Calculated properties

crystal	space group	system	method	maximum PM-phase persistent d-shell moment [Bohr magnetons]	max. instantaneous d moment [Bohr magnetons]	quasiparticle mass enhancement factor m*/m_b
BiO6Ru2	P-31m	+2% biaxial strain in the (0001) plane	PBEsol+DMFT	1.434	2.038	3.031
Co2Cr	Cm	-	PBEsol+DMFT	0.302	2.041	1.518